{"formula": "diamond cubic elemental silicon", "sg": "#227", "case": "hydrogen–carbon defect pair (H_i–C_i), total magnetization (μB): 1 for q = 0, 0 for q = -1", "xc": "HSE06", "remark": "such values missed their lab check", "relaxation energy (charge 0, from the geometry of charge -1) [eV]": 0.23, "Huang Rhys factor (charge 0, from the geometry of charge -1)": 12, "effective phonon energy (charge 0, along the 0/-1 configuration coordinate) [meV]": 19, "relaxation energy (charge -1, from the geometry of charge 0) [eV]": 0.17, "Huang Rhys factor (charge -1, from the geometry of charge 0)": 9.1, "effective phonon energy (charge -1, along the 0/-1 configuration coordinate) [meV]": 19}
{"formula": "beta-gallium sesquioxide", "sg": "#12", "case": "carbon at the oxygen position (C_O), on O bonded to 3 Ga at 1.91 Å on average, magnetization 0 μB per cell at charge +4 and 1 μB per cell at charge +3, not the lowest-energy form at charge +4", "xc": "DD-r²SCAN", "remark": "it has rearranged away from the named sites; one charge is never the lowest (negative U); an unsure charge correction; such values missed their lab check", "relaxation energy (charge +4, from the geometry of charge +3) [eV]": 1.67, "Huang Rhys factor (charge +4, from the geometry of charge +3)": 43, "effective phonon energy (charge +4, along the +4/+3 configuration coordinate) [meV]": 35, "relaxation energy (charge +3, from the geometry of charge +4) [eV]": 1.59, "Huang Rhys factor (charge +3, from the geometry of charge +4)": 38, "effective phonon energy (charge +3, along the +4/+3 configuration coordinate) [meV]": 37}
{"formula": "wurtzite aluminium nitride", "case": "ruthenium at the aluminum position (Ru_Al), total magnetization (μB): 1 for q = +2, 0 for q = +1", "xc": "r²SCAN", "remark": "such values missed their lab check", "relaxation energy (charge +2, from the geometry of charge +1) [eV]": 0.55, "Huang Rhys factor (charge +2, from the geometry of charge +1)": 7.2, "effective phonon energy (charge +2, along the +2/+1 configuration coordinate) [meV]": 64, "relaxation energy (charge +1, from the geometry of charge +2) [eV]": 0.57, "Huang Rhys factor (charge +1, from the geometry of charge +2)": 7.5, "effective phonon energy (charge +1, along the +2/+1 configuration coordinate) [meV]": 65}
{"formula": "monoclinic hafnium(IV) oxide", "sg": "#14", "case": "oxygen self-interstitial (O_i), total magnetization (μB): 0 for q = 0, 1 for q = -1", "xc": "HISS", "remark": "a lower electronic state was found; one charge is never the lowest (negative U); from an extrapolated curve; such values missed their lab check", "relaxation energy (charge -1, from the geometry of charge 0) [eV]": 4.22}
{"formula": "beta-trisilicon tetranitride", "sg": "#176", "case": "carbon interstitial (C_i), net magnetization 1 μB (q = -1), 0 μB (q = -2), metastable geometry for q = -2", "xc": "DD-r²SCAN", "remark": "such values missed their lab check", "relaxation energy (charge -1, from the geometry of charge -2) [eV]": 1.83, "relaxation energy (charge -2, from the geometry of charge -1) [eV]": 1.07}
{"formula": "InGaZnO4", "sg": "P2/m", "case": "Au on Ga's site, with its cations ordered, net spin 0 μB at charge 0 and 1 μB at charge -1", "xc": "r²SCAN", "remark": "such values missed their lab check", "relaxation energy (charge 0, from the geometry of charge -1) [eV]": 0.93, "Huang Rhys factor (charge 0, from the geometry of charge -1)": 45, "effective phonon energy (charge 0, along the 0/-1 configuration coordinate) [meV]": 16, "effective phonon energy (charge -1, along the 0/-1 configuration coordinate) [meV]": 15, "emission width at 0 K (hole capture at charge -1) [eV]": 0.37}
{"formula": "alpha-quartz silicon(IV) oxide", "case": "vacancy–arsenic defect pair (V_O–As_Si), net magnetization 1 μB (q = +2), 0 μB (q = +1), metastable geometry for q = +2", "xc": "DD-r²SCAN", "remark": "such values missed their lab check", "relaxation energy (charge +2, from the geometry of charge +1) [eV]": 1.42, "Huang Rhys factor (charge +2, from the geometry of charge +1)": 40, "effective phonon energy (charge +2, along the +2/+1 configuration coordinate) [meV]": 29, "relaxation energy (charge +1, from the geometry of charge +2) [eV]": 1.73, "Huang Rhys factor (charge +1, from the geometry of charge +2)": 43, "effective phonon energy (charge +1, along the +2/+1 configuration coordinate) [meV]": 34}
{"formula": "wurtzite gallium mononitride", "sg": "#186", "case": "tungsten interstitial (W_i), net magnetization 1 μB (q = +3), 2 μB (q = +2), metastable geometry for q = +3", "xc": "DD-r²SCAN", "remark": "such values missed their lab check", "relaxation energy (charge +3, from the geometry of charge +2) [eV]": 0.62, "Huang Rhys factor (charge +3, from the geometry of charge +2)": 16, "effective phonon energy (charge +3, along the +3/+2 configuration coordinate) [meV]": 34, "relaxation energy (charge +2, from the geometry of charge +3) [eV]": 0.70, "Huang Rhys factor (charge +2, from the geometry of charge +3)": 18, "effective phonon energy (charge +2, along the +3/+2 configuration coordinate) [meV]": 34}
{"formula": "4H-carborundum", "case": "manganese at the silicon position (Mn_Si), Si_h site, net magnetic moment 4 μB when the charge is -1 and 5 μB when it is -2", "xc": "r²SCAN", "remark": "such values missed their lab check", "relaxation energy (charge -1, from the geometry of charge -2) [eV]": 0.31, "Huang Rhys factor (charge -1, from the geometry of charge -2)": 4.3, "effective phonon energy (charge -1, along the -1/-2 configuration coordinate) [meV]": 62, "relaxation energy (charge -2, from the geometry of charge -1) [eV]": 0.33, "Huang Rhys factor (charge -2, from the geometry of charge -1)": 4.5, "effective phonon energy (charge -2, along the -1/-2 configuration coordinate) [meV]": 65}
{"formula": "zinc-blende SiGe", "case": "zinc interstitial (Zn_i), ordered alloy, total magnetic moment 1 μB for q = +1 and 0 μB for q = 0", "xc": "DD-r²SCAN", "remark": "such values missed their lab check", "relaxation energy (charge +1, from the geometry of charge 0) [eV]": 0.02, "Huang Rhys factor (charge +1, from the geometry of charge 0)": 0.72, "effective phonon energy (charge +1, along the +1/0 configuration coordinate) [meV]": 26, "relaxation energy (charge 0, from the geometry of charge +1) [eV]": 0.02, "Huang Rhys factor (charge 0, from the geometry of charge +1)": 0.69, "effective phonon energy (charge 0, along the +1/0 configuration coordinate) [meV]": 25}
{"formula": "hafnium zirconate", "sg": "#7", "case": "zirconium monovacancy (V_Zr), net magnetization 0 μB (q = -2), 1 μB (q = -3), metastable geometry for q = -3", "xc": "HSE06", "remark": "a lower electronic state was found; one charge is never the lowest (negative U); such values missed their lab check", "relaxation energy (charge -2, from the geometry of charge -3) [eV]": 2.85}
{"formula": "zinc-blende gallium monoarsenide", "case": "phosphorus at the gallium position (P_Ga), total magnetization (μB): 0 for q = +2, 1 for q = +1", "xc": "HSE06", "remark": "such values missed their lab check", "relaxation energy (charge +2, from the geometry of charge +1) [eV]": 0.19, "Huang Rhys factor (charge +2, from the geometry of charge +1)": 9.9, "effective phonon energy (charge +2, along the +2/+1 configuration coordinate) [meV]": 19, "relaxation energy (charge +1, from the geometry of charge +2) [eV]": 0.19, "Huang Rhys factor (charge +1, from the geometry of charge +2)": 9.9, "effective phonon energy (charge +1, along the +2/+1 configuration coordinate) [meV]": 18}
{"formula": "diamond-cubic germanium", "sg": "#227", "case": "substitutional titanium dopant (Ti_Ge), total magnetization (μB): 0 for q = 0, 1 for q = -1", "xc": "DD-r²SCAN", "remark": "such values missed their lab check", "relaxation energy (charge 0, from the geometry of charge -1) [eV]": 0.03, "Huang Rhys factor (charge 0, from the geometry of charge -1)": 1.9, "effective phonon energy (charge 0, along the 0/-1 configuration coordinate) [meV]": 16, "relaxation energy (charge -1, from the geometry of charge 0) [eV]": 0.03, "Huang Rhys factor (charge -1, from the geometry of charge 0)": 1.9, "effective phonon energy (charge -1, along the 0/-1 configuration coordinate) [meV]": 16}
{"formula": "cubic boron monoarsenide", "sg": "#216", "case": "boron monovacancy (V_B), total magnetization (μB): 2 for q = -1, 1 for q = -2", "xc": "HSE06", "remark": "the spin is unsure; such values missed their lab check", "relaxation energy (charge -1, from the geometry of charge -2) [eV]": 0.13, "Huang Rhys factor (charge -1, from the geometry of charge -2)": 6.9, "effective phonon energy (charge -1, along the -1/-2 configuration coordinate) [meV]": 19, "relaxation energy (charge -2, from the geometry of charge -1) [eV]": 0.13, "Huang Rhys factor (charge -2, from the geometry of charge -1)": 7.2, "effective phonon energy (charge -2, along the -1/-2 configuration coordinate) [meV]": 18}
{"formula": "α-Al2O3", "sg": "R-3c", "case": "S on O's site, net spin 1 μB at charge +3 and 0 μB at charge +2, in a metastable form at charge +3", "xc": "HSE06", "remark": "one charge is never the lowest (negative U); such values missed their lab check", "relaxation energy (charge +3, from the geometry of charge +2) [eV]": 1.27, "Huang Rhys factor (charge +3, from the geometry of charge +2)": 27, "effective phonon energy (charge +3, along the +3/+2 configuration coordinate) [meV]": 38, "relaxation energy (charge +2, from the geometry of charge +3) [eV]": 1.85, "Huang Rhys factor (charge +2, from the geometry of charge +3)": 37, "effective phonon energy (charge +2, along the +3/+2 configuration coordinate) [meV]": 44}
{"formula": "hexagonal lanthanum sesquioxide", "case": "zinc at the lanthanum position (Zn_La), total magnetization (μB): 2 for q = +1, 1 for q = 0", "xc": "r²SCAN", "remark": "the same atoms are lower as another defect; such values missed their lab check", "relaxation energy (charge 0, from the geometry of charge +1) [eV]": 0.84}